First-principles data

Within r2SCAN+U, MnFe2F6 in P42/mnm is found to have a shear modulus μ of 32.1 GPa, a Young's modulus (Y) of 87.4 GPa, a Poisson ratio (ν) of 0.36, a ρ_calc of 4.12 g/cm³, a bulk modulus of 103 GPa and a universal anisotropic index of 2.1.
Within DFT-r2SCAN, YMgSi2 in Pnma is found to have an average net Bader charge per Y atom of 1.57 e, an average net Bader charge per Mg atom of 1.54 e and an average net Bader charge per Si atom of -1.55 e.